1. rhombohedral SrHf(BO3)2 (R-3): PBEsol, Reuss's bound at 300 K PBEsol Reuss bulk modulus KR at room temperature 97 GPa
2. orthorhombic RbKO (Pnma): DFT (r2SCAN) average volume per atom 22.8 Å³ per atom